{"formula": "t-zirconium oxide", "case": "point defect Ar_i", "xc": "DFT (r2SCAN)", "distance from the Ar atom to its nearest neighbour, Zr (charge +4) [Å]": 2.43, "distance from the Ar atom to its nearest neighbour, O (charge +2) [Å]": 2.34, "distance from the Ar atom to its nearest neighbour, O (charge -1) [Å]": 2.41}